Relaxed structures from a DFT study of these cases:
- tetrakis(dimethylamido)hafnium adsorbed on a full inhibitor layer of pinacolborane (bound by HBpin + H* → BC6H12O2* + H2; 3.3 per nm²) on amorphous HfO2 with 6.7 OH per nm²
- the reaction Hf(NMe2)4 → HfC8H24N4(H)* (in which the surface's O-H bond parts, with what it took from the surface in brackets; Hf(NMe2)4 = tetrakis(dimethylamido)hafnium) at a full inhibitor layer of pinacolborane (bound by HBpin + H* → BC6H12O2* + H2; 3.3 per nm²) on amorphous HfO2 with 6.7 OH per nm²
- the reaction O-H* + Hf(NMe2)4 → O-Hf(NMe2)3* + HNMe2 (Hf(NMe2)4 = tetrakis(dimethylamido)hafnium) at a full inhibitor layer of pinacolborane (bound by HBpin + H* → BC6H12O2* + H2; 3.3 per nm²) on amorphous HfO2 with 6.7 OH per nm²
- the reaction O-[C6H12BO2]* + Hf(NMe2)4 → O-Hf(NMe2)3* + [C6H12BO2]NMe2 (Hf(NMe2)4 = tetrakis(dimethylamido)hafnium) at a full inhibitor layer of pinacolborane (bound by HBpin + H* → BC6H12O2* + H2; 3.3 per nm²) on amorphous HfO2 with 6.7 OH per nm²
- tetrakis(dimethylamido)hafnium adsorbed on a full inhibitor layer of pinacolborane (bound by HBpin + H* → BC6H12O2* + H2; 3.3 per nm²), less one molecule per cell, on amorphous HfO2 with 6.7 OH per nm²
- the reaction Hf(NMe2)4 → HfC8H24N4(H)* (in which the surface's O-H bond parts, with what it took from the surface in brackets; Hf(NMe2)4 = tetrakis(dimethylamido)hafnium) at a full inhibitor layer of pinacolborane (bound by HBpin + H* → BC6H12O2* + H2; 3.3 per nm²), less one molecule per cell, on amorphous HfO2 with 6.7 OH per nm²
- the reaction O-[C6H12BO2]* + Hf(NMe2)4 → O-Hf(NMe2)3* + [C6H12BO2]NMe2 (Hf(NMe2)4 = tetrakis(dimethylamido)hafnium) at a full inhibitor layer of pinacolborane (bound by HBpin + H* → BC6H12O2* + H2; 3.3 per nm²), less one molecule per cell, on amorphous HfO2 with 6.7 OH per nm²
- the reaction O-H* + Hf(NMe2)4 → O-Hf(NMe2)3* + HNMe2 (Hf(NMe2)4 = tetrakis(dimethylamido)hafnium) at a full inhibitor layer of pinacolborane (bound by HBpin + H* → BC6H12O2* + H2; 3.3 per nm²), less one molecule per cell, on amorphous HfO2 with 6.7 OH per nm²

They can include metastable forms and reference structures, such as a clean host or a free molecule. Learned potentials proposed many of the starting structures, and made any amorphous part.

A slab (B3C18H47Hf28O69), relaxed in r2SCAN+rVV10 with the first 49 atoms held:
165
Lattice="11.0452 0 0 -0.3012 10.8186 0 0 0 32.5" pbc="T T F"
H 3.936 6.808 6
O 4.147 7.473 6.655
H 0.503 1.544 7.021
H 2.618 3.776 7.005
O 1.034 0.885 7.479
O 1.971 3.436 7.627
H 6.892 8.544 7.691
O 1.544 9.102 7.869
O 9.528 8.735 8.066
Hf 3.057 7.979 8.209
H 4.377 10.627 8.22
O 2.018 6.307 8.3
O 4.565 9.685 8.312
O 6.901 8.257 8.61
Hf -0.088 9.996 8.559
O 10.165 4.413 8.75
Hf 2.333 1.742 8.914
O 4.261 1.958 8.916
Hf 1.026 4.792 8.981
H 6.879 6.044 8.958
O 9.872 0.572 9.287
O 6.962 5.309 9.578
O 7.571 2.533 9.751
Hf 8.725 8.243 9.782
O 1.72 0.124 9.932
Hf 5.617 9.168 10.042
O 1.548 3.061 10.13
Hf 8.717 4.309 10.109
O 3.958 7.954 10.117
Hf 5.618 2.347 10.356
O 9.403 6.454 10.389
O 10.53 9.066 10.431
O 5.564 0.263 10.567
Hf 8.797 1.012 10.78
O 7.66 9.826 10.836
O 0.983 5.385 10.872
O 5.046 4.194 10.951
O 6.887 7.56 10.973
O 9.74 2.813 11.216
Hf 6.206 5.764 11.69
O 1.466 8.172 11.661
Hf 0.733 10.249 11.7
Hf -0.152 6.857 11.828
Hf 0.517 3.438 11.92
O 7.726 4.499 11.956
O 4.279 2.079 12.061
O 6.846 1.814 12.203
Hf 3.387 7.977 12.179
O 5.192 9.052 12.168
O 9.951 0.173 12.27
O 0.98 1.476 12.337
O 4.171 6.114 12.337
Hf 5.161 0.302 12.64
O 10.286 5.04 12.581
O 2.791 10.186 12.552
Hf 4.037 3.991 12.791
O 9.399 8.101 12.807
Hf 7.375 8.677 12.761
O 2.088 3.896 13.154
O 6.754 6.863 13.472
O 6.701 10.45 13.493
Hf 7.482 3.128 13.594
O 5.793 4.285 13.606
O 0.444 9.907 13.729
O 0.403 6.873 13.896
Hf 10.781 1.06 13.99
O -0.068 3.154 14.183
O 3.019 8.12 14.237
O 8.859 1.736 14.29
O 4.449 0.11 14.539
Hf 10.253 5.147 14.561
O 8.296 4.708 14.82
Hf 10.158 8.601 14.754
Hf 2.252 10.093 14.756
H 5.742 4.93 14.905
O 7.9 8.725 14.895
O 1.579 1.224 15.047
O 6.522 1.885 14.999
O 3.197 5.208 15.03
Hf 7.895 0.144 15.15
Hf 1.847 3.317 15.128
O 3.898 2.882 15.167
Hf 7.488 6.622 15.388
Hf 1.93 6.817 15.365
O 9.607 10.512 15.395
O 9.516 6.823 15.595
O 0.775 5.063 15.782
O 5.836 5.364 15.836
O 0.983 8.629 15.859
Hf 4.915 1.38 16.048
O 6.57 0.083 16.747
O 3.103 10.74 16.713
Hf 4.175 4.702 16.795
O 3.025 6.539 17.12
O 2.386 3.555 17.238
H 8.703 3.801 17.344
O 7.159 7.136 17.282
H 2.778 0.027 17.434
H 8.55 2.045 17.426
H 6.216 10.146 17.381
O 5.04 2.835 17.548
O 0.139 2.869 17.469
H 10.269 5.5 17.934
C 8.811 2.937 17.999
B 1.252 3.527 17.969
H 3.113 6.923 17.995
B 6.934 7.723 18.44
H 10.295 0.672 18.455
H 5.145 2.839 18.513
O 6.333 8.986 18.542
C 10.214 2.807 18.554
O 4.644 5.33 18.687
H 8.082 3.03 18.809
C 10.091 5.338 18.999
C 10.413 1.448 19.214
O 1.059 4.059 19.217
H 9.02 5.418 19.192
C 10.663 4.006 19.457
H 10.593 6.138 19.547
H 7.678 0.274 19.621
H 0.371 1.364 19.639
H 8.928 9.355 19.589
H 5.939 0.561 19.71
O 7.305 7.254 19.689
H 4.08 9.496 19.683
B 4.647 4.844 19.917
C 6.192 9.311 19.946
H 9.686 1.281 20.011
C 6.46 10.792 20.126
O 4.794 3.477 20.211
H 4.583 7.889 20.253
C 4.765 8.961 20.344
C 7.269 8.378 20.596
C 8.664 8.994 20.585
C 10.42 3.795 20.937
H 9.385 8.226 20.866
H 9.353 3.655 21.125
O 4.486 5.583 21.082
H 6.849 0.214 21.188
H 6.922 2.58 21.344
H 10.961 2.929 21.316
H 2.313 4.078 21.321
H 8.749 9.823 21.29
H 4.555 9.258 21.374
H 10.748 4.675 21.493
C 4.952 3.357 21.646
H 6.886 4.328 21.615
H 4.877 1.211 21.741
H 3.29 1.984 21.758
C 6.45 3.374 21.924
H 5.983 7.313 21.953
C 6.908 7.884 21.98
C 4.315 2.065 22.115
C 2.721 4.481 22.248
C 4.232 4.648 22.155
H 2.276 5.465 22.409
H 7.706 7.237 22.353
H 6.799 8.722 22.674
H 6.671 3.211 22.98
H 2.436 3.833 23.079
H 4.311 2.016 23.207
H 5.845 5.438 23.375
C 4.786 5.203 23.453
H 4.25 6.117 23.715
H 4.645 4.485 24.264

A slab (B3C18H47Hf28O69), relaxed in r2SCAN+rVV10 with the first 49 atoms held:
165
Lattice="11.0452 0 0 -0.3012 10.8186 0 0 0 32.5" pbc="T T F"
H 3.936 6.808 6
O 4.147 7.473 6.655
H 0.503 1.544 7.021
H 2.618 3.776 7.005
O 1.034 0.885 7.479
O 1.971 3.436 7.627
H 6.892 8.544 7.691
O 1.544 9.102 7.869
O 9.528 8.735 8.066
Hf 3.057 7.979 8.209
H 4.377 10.627 8.22
O 2.018 6.307 8.3
O 4.565 9.685 8.312
O 6.901 8.257 8.61
Hf -0.088 9.996 8.559
O 10.165 4.413 8.75
Hf 2.333 1.742 8.914
O 4.261 1.958 8.916
Hf 1.026 4.792 8.981
H 6.879 6.044 8.958
O 9.872 0.572 9.287
O 6.962 5.309 9.578
O 7.571 2.533 9.751
Hf 8.725 8.243 9.782
O 1.72 0.124 9.932
Hf 5.617 9.168 10.042
O 1.548 3.061 10.13
Hf 8.717 4.309 10.109
O 3.958 7.954 10.117
Hf 5.618 2.347 10.356
O 9.403 6.454 10.389
O 10.53 9.066 10.431
O 5.564 0.263 10.567
Hf 8.797 1.012 10.78
O 7.66 9.826 10.836
O 0.983 5.385 10.872
O 5.046 4.194 10.951
O 6.887 7.56 10.973
O 9.74 2.813 11.216
Hf 6.206 5.764 11.69
O 1.466 8.172 11.661
Hf 0.733 10.249 11.7
Hf -0.152 6.857 11.828
Hf 0.517 3.438 11.92
O 7.726 4.499 11.956
O 4.279 2.079 12.061
O 6.846 1.814 12.203
Hf 3.387 7.977 12.179
O 5.192 9.052 12.168
O 9.979 0.179 12.239
O 1 1.508 12.348
O 4.153 6.122 12.381
Hf 5.197 0.314 12.639
O 10.293 5.049 12.607
O 2.774 10.198 12.556
Hf 4.024 3.923 12.792
O 9.38 8.11 12.776
Hf 7.362 8.676 12.765
O 2.064 4.077 13.257
O 6.755 6.862 13.488
O 6.698 10.458 13.491
Hf 7.468 3.187 13.591
O 5.778 4.33 13.576
O 0.426 9.896 13.727
O 0.359 6.939 13.911
Hf 10.737 1.056 13.964
O -0.085 3.146 14.212
O 3.01 8.138 14.243
O 8.824 1.733 14.261
O 4.446 0.147 14.515
Hf 10.309 5.175 14.582
Hf 10.095 8.586 14.724
Hf 2.257 10.14 14.712
O 3.808 2.965 14.829
O 8.333 4.704 14.82
O 6.48 1.942 14.927
O 7.915 8.744 14.852
O 1.53 1.185 15.028
Hf 7.862 0.166 15.154
Hf 1.817 3.217 15.189
H 5.614 4.872 15.181
Hf 7.428 6.591 15.403
O 9.58 10.526 15.366
Hf 1.922 6.973 15.473
O 9.492 6.823 15.635
O 0.981 5.1 15.666
Hf 4.846 1.573 15.944
O 0.989 8.677 15.927
O 5.847 5.368 16
O 3.35 0.144 16.643
O 6.493 0.23 16.701
O 3.289 6.274 16.657
H 9.12 1.972 16.784
O 6.908 7.486 17.13
H 11.007 0.27 17.199
O 0.55 2.813 17.234
O 2.727 3.588 17.185
H 2.701 0.264 17.342
H 6.149 10.378 17.423
O 5.152 2.887 17.504
H 9.028 3.457 17.716
Hf 4.462 4.984 17.686
H 3.39 9.025 17.733
C 9.271 2.395 17.78
H 6.021 3.017 17.918
B 1.688 3.22 17.955
B 6.112 7.925 18.084
C 0.008 0.673 18.209
C 10.704 2.153 18.199
H 8.577 1.926 18.481
H 2.481 7.722 18.515
H 1.011 0.518 18.616
O 6.202 9.226 18.587
O 6.341 4.8 18.686
O 5.072 7.234 18.712
C 3.093 8.605 18.691
H 4.502 0.12 18.832
H 10.352 0.113 18.831
H 10.611 4.839 18.781
H 2.488 9.341 19.227
O 1.522 3.091 19.299
C 0.1 2.869 19.515
O 3.643 4.929 19.461
C 4.292 8.197 19.52
C 10.501 4.236 19.685
C 5.337 9.342 19.743
H 5.84 0.658 19.848
C 4.743 10.735 19.754
H 9.439 4.139 19.918
B 6.546 4.605 19.976
H 4.12 5.196 20.251
O 7.141 3.464 20.541
H -0.042 4.757 20.502
H 4.359 0.042 20.595
H 0.54 1.127 20.72
H 2.987 6.915 20.651
C 10.972 2.026 20.759
C 3.804 7.611 20.831
H 9.925 1.739 20.874
H 6.634 8.102 20.949
H 7.053 9.827 20.918
O 6.168 5.497 20.993
C 6.227 9.115 20.958
H 4.598 7.105 21.372
H 3.422 8.431 21.445
H 0.223 2.604 21.635
H 4.744 3.12 21.611
H 8.738 5.497 21.696
H 5.729 1.676 21.856
H 5.681 9.267 21.89
C 6.861 3.486 21.961
C 5.573 2.702 22.187
C 6.694 5.013 22.245
H 8.052 1.773 22.46
H 8.958 3.293 22.475
C 8.021 5.723 22.486
H 7.848 6.8 22.489
C 8.002 2.833 22.716
H 4.711 4.995 23.119
H 5.298 2.679 23.243
C 5.715 5.347 23.355
H 8.457 5.444 23.447
H 5.676 6.428 23.498
H 7.837 2.91 23.793
H 6.032 4.895 24.298

A slab (B3C26H71Hf29N4O69), relaxed in r2SCAN+rVV10 with the first 49 atoms held:
202
Lattice="11.0452 0 0 -0.3012 10.8186 0 0 0 35" pbc="T T F"
H 3.936 6.808 6
O 4.147 7.473 6.655
H 0.503 1.544 7.021
H 2.618 3.776 7.005
O 1.034 0.885 7.479
O 1.971 3.436 7.627
H 6.892 8.544 7.691
O 1.544 9.102 7.869
O 9.528 8.735 8.066
Hf 3.057 7.979 8.209
H 4.377 10.627 8.22
O 2.018 6.307 8.3
O 4.565 9.685 8.311
O 6.901 8.257 8.61
Hf -0.088 9.996 8.559
O 10.165 4.413 8.75
Hf 2.333 1.742 8.914
O 4.261 1.958 8.916
Hf 1.026 4.792 8.981
H 6.879 6.044 8.958
O 9.872 0.572 9.287
O 6.962 5.309 9.578
O 7.571 2.533 9.751
Hf 8.725 8.243 9.782
O 1.72 0.124 9.932
Hf 5.617 9.168 10.042
O 1.548 3.061 10.13
Hf 8.717 4.309 10.109
O 3.958 7.954 10.117
Hf 5.618 2.347 10.356
O 9.403 6.454 10.389
O 10.53 9.066 10.431
O 5.564 0.263 10.567
Hf 8.797 1.012 10.78
O 7.66 9.826 10.836
O 0.983 5.385 10.872
O 5.046 4.194 10.951
O 6.887 7.56 10.973
O 9.74 2.813 11.216
Hf 6.206 5.764 11.69
O 1.466 8.172 11.661
Hf 0.733 10.249 11.7
Hf -0.152 6.857 11.828
Hf 0.517 3.438 11.92
O 7.726 4.499 11.956
O 4.279 2.079 12.061
O 6.846 1.814 12.203
Hf 3.387 7.977 12.179
O 5.192 9.052 12.168
O 10 0.167 12.217
O 1.011 1.506 12.343
O 4.147 6.114 12.386
Hf 5.162 0.303 12.632
O 10.29 5.048 12.603
O 2.795 10.188 12.553
O 9.37 8.115 12.748
Hf 4.044 3.929 12.809
Hf 7.342 8.683 12.774
O 2.084 4.026 13.264
O 6.738 6.858 13.487
O 6.653 10.468 13.504
Hf 7.453 3.169 13.591
O 5.782 4.333 13.621
O 0.442 9.904 13.721
Hf 10.746 1.052 13.942
O 0.38 6.954 13.894
O 8.821 1.701 14.182
O -0.078 3.137 14.204
O 3.038 8.154 14.254
O 4.403 0.275 14.507
Hf 10.335 5.175 14.567
Hf 10.071 8.583 14.682
Hf 2.263 10.161 14.727
O 7.913 8.773 14.822
O 8.352 4.64 14.854
O 1.533 1.187 15.049
O 6.525 1.98 15.033
O 3.797 3.007 14.963
Hf 7.874 0.155 15.144
Hf 1.809 3.217 15.213
O 9.591 10.522 15.331
Hf 7.404 6.443 15.38
O 9.472 6.801 15.513
Hf 1.939 7.02 15.488
H 5.514 4.779 15.633
O 1.034 5.123 15.6
O 1.002 8.715 15.913
Hf 4.87 1.581 16.009
O 5.846 5.392 16.312
H 9.209 1.78 16.398
O 3.413 0.061 16.663
O 6.475 0.159 16.688
O 3.279 6.404 16.763
H 0.24 0.211 16.962
O 7.385 7.375 17.144
O 0.329 2.836 17.164
O 2.449 3.756 17.393
H 6.255 10.301 17.39
C 9.145 1.941 17.474
H 2.59 10.814 17.467
O 4.882 2.936 17.597
H 8.63 2.891 17.598
H 10.408 5.716 17.674
H 10.789 7.426 17.73
H 8.557 1.152 17.947
H 1.05 6.215 17.93
C 0.155 0.576 17.979
C 10.559 1.946 18.009
B 1.322 3.363 18.005
H 4.201 9.175 18.032
Hf 4.05 5.082 18.058
B 6.71 7.89 18.141
C 0.01 6.454 18.172
H 5.52 2.928 18.323
H 1.149 0.628 18.429
H 10.305 10.676 18.547
O 6.934 9.204 18.589
H 9.556 4.347 18.774
H 3.2 7.969 18.838
O 5.706 7.265 18.864
H 5.322 0.199 19.012
C 3.9 8.782 19.005
H 0.914 8.827 19.111
O 0.984 3.263 19.328
C 10.706 2.628 19.406
H 8.772 6.248 19.377
O 2.825 5.685 19.457
C 9.66 3.688 19.633
O 5.36 4.499 19.622
N -0.179 6.461 19.598
H 9.339 7.906 19.588
H 3.403 9.568 19.566
C 5.116 8.273 19.743
H 8.688 3.233 19.828
C 6.214 9.388 19.832
H 6.786 0.698 19.867
C 9.513 6.866 19.904
C 5.659 10.802 19.866
H 1.587 10.187 20.013
C 1.022 9.245 20.113
H 0.521 0.978 20.529
H 9.927 4.297 20.488
H 0.017 9.532 20.471
H 9.8 1.057 20.562
C 10.716 1.653 20.566
H 5.373 0.148 20.771
B 5.961 4.271 20.782
Hf 1.405 6.305 20.841
H 8.052 9.865 20.829
H 4.105 6.831 20.919
H 9.305 6.776 20.968
H 7.582 8.171 20.996
N 1.682 8.345 21.022
C 7.204 9.191 20.971
C 4.851 7.607 21.07
H 3.334 4.564 21.179
O 7.166 4.823 21.217
H 2.127 2.673 21.264
H 5.761 7.132 21.43
H 7.652 1.943 21.47
H 10.757 2.203 21.506
O 5.452 3.4 21.768
H 4.496 8.321 21.811
N 2.661 4.572 21.947
H 6.743 9.414 21.935
H 2.911 9.797 21.948
C 2.365 3.154 22.209
H 10.558 8.177 22.151
C 2.105 9.08 22.187
H 9.189 3.317 22.26
H 6.446 1.095 22.442
C 7.18 1.899 22.452
C 7.382 4.46 22.599
H 9.46 5.023 22.596
H 1.283 9.677 22.614
H 3.231 2.657 22.653
N 0.398 6.333 22.73
C 6.465 3.205 22.779
C 8.843 4.16 22.848
H 1.51 3.06 22.878
C 10.633 7.512 23.01
H 2.467 8.417 22.977
H 4.386 5.009 23.063
C 3.324 5.213 23.096
H 3.161 6.293 23.093
H 7.59 6.516 23.131
H 7.944 1.658 23.193
H 5.946 5.935 23.347
H 9.609 7.229 23.306
C 6.993 5.662 23.456
H 0.804 4.574 23.832
H 8.993 3.924 23.904
H -0.002 8.093 23.852
H 2.919 4.824 24.026
C 0.463 5.597 23.973
H 5.165 2.213 24.174
C 5.846 3.066 24.161
H 5.299 3.948 24.48
H 7.201 5.484 24.513
H 10.524 5.541 24.458
H 1.13 6.084 24.707
H 6.634 2.874 24.894

A slab (B3C24H64Hf29N3O69), relaxed in r2SCAN+rVV10 with the first 49 atoms held:
192
Lattice="11.0452 0 0 -0.3012 10.8186 0 0 0 35" pbc="T T F"
H 3.936 6.808 6
O 4.147 7.473 6.655
H 0.503 1.544 7.021
H 2.618 3.776 7.005
O 1.034 0.885 7.479
O 1.971 3.436 7.627
H 6.892 8.544 7.691
O 1.544 9.102 7.869
O 9.528 8.735 8.066
Hf 3.057 7.979 8.209
H 4.377 10.627 8.22
O 2.018 6.307 8.3
O 4.565 9.685 8.311
O 6.901 8.257 8.61
Hf -0.088 9.996 8.559
O 10.165 4.413 8.75
Hf 2.333 1.742 8.914
O 4.261 1.958 8.916
Hf 1.026 4.792 8.981
H 6.879 6.044 8.958
O 9.872 0.572 9.287
O 6.962 5.309 9.578
O 7.571 2.533 9.751
Hf 8.725 8.243 9.782
O 1.72 0.124 9.932
Hf 5.617 9.168 10.042
O 1.548 3.061 10.13
Hf 8.717 4.309 10.109
O 3.958 7.954 10.117
Hf 5.618 2.347 10.356
O 9.403 6.454 10.389
O 10.53 9.066 10.431
O 5.564 0.263 10.567
Hf 8.797 1.012 10.78
O 7.66 9.826 10.836
O 0.983 5.385 10.872
O 5.046 4.194 10.951
O 6.887 7.56 10.973
O 9.74 2.813 11.216
Hf 6.206 5.764 11.69
O 1.466 8.172 11.661
Hf 0.733 10.249 11.7
Hf -0.152 6.857 11.828
Hf 0.517 3.438 11.92
O 7.726 4.499 11.956
O 4.279 2.079 12.061
O 6.846 1.814 12.203
Hf 3.387 7.977 12.179
O 5.192 9.052 12.168
O 9.998 0.17 12.222
O 1.013 1.507 12.347
O 4.151 6.117 12.382
Hf 5.173 0.306 12.631
O 10.293 5.049 12.606
O 2.79 10.187 12.554
Hf 4.039 3.927 12.805
O 9.374 8.111 12.76
Hf 7.353 8.681 12.769
O 2.078 4.052 13.26
O 6.742 6.861 13.485
O 6.667 10.463 13.498
Hf 7.463 3.18 13.588
O 5.783 4.334 13.603
O 0.44 9.901 13.724
Hf 10.749 1.051 13.948
O 0.364 6.951 13.907
O 8.825 1.708 14.196
O -0.078 3.142 14.203
O 3.023 8.142 14.255
O 4.416 0.231 14.508
Hf 10.327 5.182 14.577
Hf 10.086 8.58 14.705
Hf 2.263 10.145 14.724
O 8.347 4.669 14.841
O 7.918 8.758 14.829
O 3.804 2.995 14.915
O 1.54 1.184 15.048
O 6.508 1.982 14.989
Hf 7.872 0.163 15.14
Hf 1.817 3.215 15.195
O 9.593 10.521 15.343
H 5.563 4.787 15.448
Hf 7.413 6.509 15.382
Hf 1.94 7.004 15.512
O 1.011 5.123 15.636
O 9.478 6.809 15.589
O 0.988 8.7 15.922
Hf 4.868 1.568 15.983
O 5.84 5.36 16.189
H 9.291 1.54 16.481
O 3.406 0.057 16.665
O 6.48 0.217 16.677
O 3.282 6.398 16.775
H 0.289 0.24 17.132
O 0.387 2.843 17.134
O 7.131 7.444 17.118
H 8.744 2.972 17.328
O 2.519 3.724 17.3
H 2.81 0.1 17.418
H 6.211 10.353 17.391
C 9.193 1.989 17.463
O 4.931 2.916 17.579
B 1.381 3.431 17.93
Hf 4.279 5.044 17.917
C 10.592 2.047 18.029
C 0.176 0.664 18.127
H 8.546 1.373 18.09
H 1.099 6.451 18.113
H 10.371 6.62 18.059
B 6.394 7.963 18.074
H 5.671 2.958 18.204
H 3.463 9.078 18.314
H 0.334 8.005 18.489
O 6.584 9.278 18.517
H 1.155 0.726 18.613
H 9.673 4.626 18.573
C 0.235 6.913 18.608
H 10.298 10.805 18.715
O 5.363 7.345 18.756
H 4.821 0.136 18.924
O 5.878 4.678 19.21
O 0.979 3.499 19.255
H 2.822 7.762 19.297
C 3.442 8.657 19.32
C 10.675 2.861 19.351
C 9.632 3.951 19.43
H 8.633 3.518 19.474
O 3.168 5.289 19.5
H 6.284 0.798 19.67
C 5.519 0.023 19.752
C 4.837 8.27 19.771
C 5.869 9.469 19.76
N 0.192 6.529 20.004
H 2.989 9.372 20.01
H 9.77 4.542 20.329
H 9.136 6.684 20.257
H 9.673 1.398 20.528
B 6.165 4.495 20.496
H 10.036 8.195 20.48
H 0.385 1.258 20.598
C 10.606 1.965 20.566
C 10.078 7.105 20.642
H 4.973 0.197 20.682
H 7.66 10.198 20.666
Hf 1.683 5.357 20.782
H 7.461 8.45 20.83
C 6.933 9.404 20.85
H 2.848 2.634 21.027
H 4.163 6.72 21.077
C 4.854 7.555 21.093
O 7.192 5.15 21.18
H 7.88 2.368 21.29
O 5.54 3.56 21.334
H 5.851 7.182 21.297
H 1.137 8.424 21.363
H 10.624 2.559 21.475
H 10.107 6.934 21.721
H 6.51 9.55 21.845
H 4.553 8.23 21.897
H 6.666 1.308 22.016
C 2.356 2.646 22.004
H 1.765 1.722 22.105
C 7.29 2.183 22.189
N 1.543 3.835 22.175
N 2.002 6.75 22.292
C 1.626 8.147 22.295
H 9.202 3.955 22.402
H 2.502 8.806 22.428
C 6.389 3.374 22.489
C 7.178 4.723 22.56
H 3.147 2.598 22.761
H 7.973 1.964 23.012
C 8.603 4.583 23.058
H 9.073 5.566 23.111
H 5.416 5.87 23.109
H 0.942 8.379 23.129
H 6.95 6.741 23.242
C 6.461 5.777 23.394
C 0.906 3.829 23.468
H 3.05 5.425 23.541
C 2.702 6.458 23.525
H 5.088 2.1 23.631
H 0.178 3.004 23.568
H 0.377 4.767 23.644
C 5.56 3.079 23.723
H 3.577 7.115 23.66
H 4.782 3.825 23.876
H 8.621 4.15 24.06
H 1.636 3.694 24.282
H 2.059 6.614 24.407
H 6.512 5.534 24.457
H 6.201 3.058 24.608

A slab (B3C18H47Hf28O69), relaxed in r2SCAN+rVV10 with the first 49 atoms held:
165
Lattice="11.0452 0 0 -0.3012 10.8186 0 0 0 32.5" pbc="T T F"
H 3.936 6.808 6
O 4.147 7.473 6.655
H 0.503 1.544 7.021
H 2.618 3.776 7.005
O 1.034 0.885 7.479
O 1.971 3.436 7.627
H 6.892 8.544 7.691
O 1.544 9.102 7.869
O 9.528 8.735 8.066
Hf 3.057 7.979 8.209
H 4.377 10.627 8.22
O 2.018 6.307 8.3
O 4.565 9.685 8.312
O 6.901 8.257 8.61
Hf -0.088 9.996 8.559
O 10.165 4.413 8.75
Hf 2.333 1.742 8.914
O 4.261 1.958 8.916
Hf 1.026 4.792 8.981
H 6.879 6.044 8.958
O 9.872 0.572 9.287
O 6.962 5.309 9.578
O 7.571 2.533 9.751
Hf 8.725 8.243 9.782
O 1.72 0.124 9.932
Hf 5.617 9.168 10.042
O 1.548 3.061 10.13
Hf 8.717 4.309 10.109
O 3.958 7.954 10.117
Hf 5.618 2.347 10.356
O 9.403 6.454 10.389
O 10.53 9.066 10.431
O 5.564 0.263 10.567
Hf 8.797 1.012 10.78
O 7.66 9.826 10.836
O 0.983 5.385 10.872
O 5.046 4.194 10.951
O 6.887 7.56 10.973
O 9.74 2.813 11.216
Hf 6.206 5.764 11.69
O 1.466 8.172 11.661
Hf 0.733 10.249 11.7
Hf -0.152 6.857 11.828
Hf 0.517 3.438 11.92
O 7.726 4.499 11.956
O 4.279 2.079 12.061
O 6.846 1.814 12.203
Hf 3.387 7.977 12.179
O 5.192 9.052 12.168
O 9.948 0.173 12.271
O 0.977 1.476 12.337
O 4.171 6.113 12.338
Hf 5.162 0.301 12.642
O 10.288 5.041 12.581
O 2.792 10.185 12.551
Hf 4.036 3.992 12.79
O 9.398 8.1 12.802
Hf 7.375 8.682 12.759
O 2.089 3.891 13.158
O 6.744 6.868 13.469
O 6.7 10.452 13.5
Hf 7.48 3.124 13.596
O 5.79 4.274 13.614
O 0.445 9.906 13.728
O 0.406 6.876 13.895
Hf 10.78 1.061 13.992
O -0.071 3.156 14.183
O 3.023 8.118 14.236
O 8.857 1.734 14.3
O 4.447 0.109 14.539
Hf 10.256 5.152 14.561
Hf 10.158 8.598 14.749
O 8.292 4.711 14.797
Hf 2.251 10.091 14.754
H 5.748 4.91 14.923
O 7.905 8.727 14.885
O 1.575 1.224 15.05
O 6.525 1.874 15.013
O 3.204 5.195 15.035
Hf 1.84 3.321 15.135
Hf 7.899 0.136 15.163
O 3.894 2.873 15.194
Hf 7.481 6.623 15.377
Hf 1.94 6.813 15.367
O 9.611 10.507 15.391
O 9.507 6.824 15.588
O 0.784 5.071 15.774
O 5.846 5.345 15.853
O 0.988 8.623 15.857
Hf 4.916 1.366 16.057
O 3.098 10.729 16.71
O 6.572 0.06 16.767
Hf 4.178 4.679 16.802
H 9.034 4.422 17.073
O 3.039 6.528 17.121
H 8.56 2.158 17.204
O 7.126 7.195 17.244
O 2.379 3.536 17.255
O 0.122 2.853 17.407
H 6.27 10.167 17.443
H 2.479 10.812 17.44
O 5.055 2.819 17.553
B 1.27 3.365 17.995
H 3.14 6.913 17.995
C 9.469 4.445 18.074
H 10.205 5.249 18.121
H 9.477 1.004 18.202
C 9.044 2.004 18.173
C 10.086 3.085 18.36
H 5.161 2.816 18.52
B 7.079 7.715 18.452
O 4.617 5.29 18.713
O 6.607 9.011 18.701
H 8.657 4.672 18.767
H 8.261 2.086 18.93
O 1.121 3.609 19.338
H 0.469 1.004 19.425
O 7.517 7.112 19.62
C 10.869 3.056 19.715
H 9.247 9.142 19.656
B 4.656 4.781 19.933
H 6.421 0.463 20.015
H 4.421 9.488 19.995
H 8.142 0.082 20.082
C 6.531 9.182 20.138
C 0.069 1.64 20.218
O 4.839 3.412 20.2
H 4.867 7.802 20.334
H 10.235 4.966 20.507
C 6.864 10.621 20.468
H 10.192 1.19 20.59
C 7.587 8.137 20.635
C 9.011 8.682 20.618
C 5.106 8.844 20.552
C 10.272 3.92 20.806
H 9.702 7.852 20.772
H 0.791 1.673 21.036
H 9.257 3.589 21.037
O 4.5 5.492 21.118
H 6.983 2.502 21.311
H 2.355 3.948 21.352
H 9.173 9.418 21.408
H 6.851 10.779 21.549
C 5.007 3.26 21.629
H 6.932 4.248 21.604
H 4.949 9.015 21.62
H 4.959 1.111 21.656
H 3.362 1.865 21.713
H 10.874 3.837 21.713
C 6.506 3.287 21.901
H 6.306 6.997 21.932
C 7.261 7.516 21.976
C 4.39 1.947 22.064
C 4.275 4.53 22.174
H 8.039 6.796 22.241
C 2.767 4.337 22.284
H 2.307 5.308 22.475
H 7.223 8.278 22.759
H 6.732 3.11 22.955
H 2.506 3.665 23.104
H 4.399 1.861 23.154
H 5.892 5.306 23.4
C 4.833 5.069 23.476
H 4.297 5.98 23.75
H 4.695 4.341 24.279
